Calculated properties

With DFT (PBEsol), we obtain for a neutral interstitial hydrogen atom (H(i)) in orthorhombic Y2ScN3 [No. 36] (36-atom cell, from the pure elements) a formation enthalpy of 0.7 eV.

Calculations on a neutral vacant tin site (Va(Sn)) (next to 1 Ge, 2 Si and 1 Sn) in monoclinic Sn5Ge4Si7 [No. 6] (32-atom cell, from the pure elements) with WC (remark: doubtful: it includes the strain energy of another functional's geometry) yield a formation enthalpy of 0.6 eV.

With DFT (PBEsol), we obtain for the neutral rubidium self-interstitial (Rb(i)) in trigonal RbAgSiF6 [No. 149] (27-atom cell, from the pure elements) a formation enthalpy of -0.5 eV.

With DFT-LDA, we obtain for a neutral vacant gold site (Va(Au)) (site 2 of 3) in orthorhombic Pd2Au5Ag [No. 55] (32-atom cell, from the pure elements) (remark: doubtful: it includes the strain energy of another functional's geometry) a formation enthalpy of 1.6 eV.

With SevenNet-l3i5 (machine-learned potential), we obtain for a neutral indium-on-magnesium antisite (In(Mg)) (next to 1 Ga, 8 In and 3 Mg) in triclinic Mg4In5Ga [No. 2] (30-atom cell, from the pure elements) a formation enthalpy of 0.3 eV.

With SevenNet-0 (machine-learned potential), we obtain for a neutral vacant rhodium site (Va(Rh)) in tetragonal MgY2Rh [No. 123] (32-atom cell, from the pure elements) a formation enthalpy of 2.0 eV.

With DFT-LDA, we obtain for a neutral vacant calcium site (Va(Ca)) in cubic CaHe2ZrF6 [No. 225] (40-atom cell, from the pure elements) (remark: doubtful: it includes the strain energy of another functional's geometry) a formation enthalpy of 16.2 eV.

Calculations on the neutral platinum self-interstitial (Pt(i)) in orthorhombic La3Pt4Ge4 [No. 71] (33-atom cell, from the pure elements) with HSE06 hybrid DFT (remark: doubtful: it includes the strain energy of another functional's geometry) yield a formation enthalpy of -0.4 eV.

With r²SCAN+rVV10, we obtain for a neutral copper-on-iridium antisite (Cu(Ir)) (site 1 of 2) in tetragonal Zr2CrIr2CuAl2 [No. 115] (32-atom cell, from the pure elements) (remark: doubtful: it includes the strain energy of another functional's geometry) a formation enthalpy of 2.1 eV.

Calculations on a neutral Cd-on-S antisite (site 1 of 4) in Cd4SnS4Se [R3m] (30-atom cell, from the pure elements) with PET-OMAD-S (machine-learned potential) yield a formation enthalpy of 2.4 eV.

With PET-OMAD-S (machine-learned potential), we obtain for a neutral interstitial carbon atom (C(i)) in trigonal MgLaPt [No. 157] (27-atom cell, from the pure elements) a formation enthalpy of 1.3 eV.

Calculations on a neutral interstitial helium atom (He(i)) in monoclinic Ca4PAsBr2 [No. 10] (32-atom cell, from the pure elements) with DFT (PBEsol) yield a formation enthalpy of 0.6 eV.

With GAM, we obtain for a neutral copper-on-zirconium antisite (Cu(Zr)) in orthorhombic CuMnZrS4 [No. 74] (28-atom cell, from the pure elements) (remark: doubtful: it includes the strain energy of another functional's geometry) a formation enthalpy of 4.6 eV.

With SevenNet-0 (machine-learned potential), we obtain for a neutral Cu vacancy (site 4 of 5) in Pt4NiCu11 [Fmmm] (32-atom cell, from the pure elements) a formation enthalpy of 1.0 eV.

With PET-OMAD-S (machine-learned potential), we obtain for a neutral S vacancy (site 4 of 8) in Cd3Hg4ZnS8 [Pm] (32-atom cell, from the pure elements) a formation enthalpy of 1.6 eV.

Calculations on a neutral Ga vacancy (site 1 of 2) in Ga2AlN3 [Cc] (36-atom cell, from the pure elements) with mBEEF (remark: doubtful: it includes the strain energy of another functional's geometry) yield a formation enthalpy of 7.0 eV.

Calculations on a neutral vacant bismuth site (Va(Bi)) in monoclinic CsBiO2 [No. 15] (32-atom cell, from the pure elements) with SOGGA11 (remark: doubtful: it includes the strain energy of another functional's geometry) yield a formation enthalpy of 2.9 eV.

With OFR2, we obtain for a neutral nitrogen-on-scandium antisite (N(Sc)) in monoclinic YScGa2N4 [No. 10] (32-atom cell, from the pure elements) (remark: doubtful: it includes the strain energy of another functional's geometry) a formation enthalpy of 6.8 eV.

With PET-OMAD-S (machine-learned potential), we obtain for a neutral vacant indium site (Va(In)) in tetragonal Ag3CuIn8 [No. 89] (24-atom cell, from the pure elements) a formation enthalpy of 0.7 eV.

With r²SCAN+D4, we obtain for a neutral sodium-on-copper antisite (Na(Cu)) in hexagonal NaCuS [No. 194] (24-atom cell, from the pure elements) a formation enthalpy of -0.1 eV.

With DFT (PBEsol), we obtain for a neutral vacant tin site (Va(Sn)) (site 1 of 4) in monoclinic Sn2Si3 [No. 8] (30-atom cell, Si-rich) (remark: doubtful: a label or description may not fit the structure that was computed) a formation enthalpy of 1.2 eV.

Calculations on a neutral H interstitial in Y2GeCl2 [R-3m] (35-atom cell, from the pure elements) with HSE06+D3(BJ) (remark: doubtful: it includes the strain energy of another functional's geometry) yield a formation enthalpy of 0.4 eV.

With r²SCAN-L, we obtain for a neutral vacant sulfur site (Va(S)) (site 5 of 7) in triclinic MgZn7S7Te [No. 1] (32-atom cell, from the pure elements) (remark: doubtful: it includes the strain energy of another functional's geometry) a formation enthalpy of 3.5 eV.

Calculations on a neutral Pd vacancy (10-fold site) in Pd5Sn7 [I4mm] (36-atom cell, Sn-rich) with rVV10 (remark: doubtful: it includes the strain energy of another functional's geometry) yield a formation enthalpy of -0.1 eV.

With DFT-LDA, we obtain for a neutral vacant indium site (Va(In)) (site 2 of 5) in triclinic In5Ga2Te5Se2 [No. 1] (42-atom cell, from the pure elements) (remark: doubtful: it includes the strain energy of another functional's geometry) a formation enthalpy of 0.4 eV.

With BEEF-vdW, we obtain for a neutral indium-on-phosphorus antisite (In(P)) (next to 4 In) in monoclinic In6AlP2As5 [No. 8] (42-atom cell, from the pure elements) (remark: doubtful: it includes the strain energy of another functional's geometry) a formation enthalpy of 2.6 eV.

Calculations on a neutral vacant nickel site (Va(Ni)) in Heusler Ni2CuSb (32-atom cell, from the pure elements) with DFT (PBEsol) yield a formation enthalpy of 0.1 eV.

Calculations on a neutral H interstitial in Ag2SnSb [P21/m] (32-atom cell, from the pure elements) with r²SCAN+SOC (remark: doubtful: it includes the strain energy of another functional's geometry) yield a formation enthalpy of 0.7 eV.

With HSE06 hybrid DFT, we obtain for a neutral Cd-on-Mg antisite in MgCdZnO3 [C2/m] (36-atom cell, from the pure elements) a formation enthalpy of 3.4 eV.

Calculations on a neutral vacant silicon site (Va(Si)) (12-fold site) in monoclinic TiCo6Si5 [No. 10] (48-atom cell, from the pure elements) with HSE06 hybrid DFT (remark: doubtful: it includes the strain energy of another functional's geometry) yield a formation enthalpy of 2.2 eV.

Calculations on a neutral vacant tellurium site (Va(Te)) (site 1 of 2) in trigonal Sb3Te2S [No. 164] (48-atom cell, from the pure elements) with SCAN+rVV10 (remark: doubtful: it includes the strain energy of another functional's geometry) yield a formation enthalpy of 1.6 eV.

Calculations on a neutral interstitial nitrogen atom (N(i)) in cubic CaAuCu4 [No. 216] (24-atom cell, from the pure elements) with r2SCAN meta-GGA yield a formation enthalpy of 1.2 eV.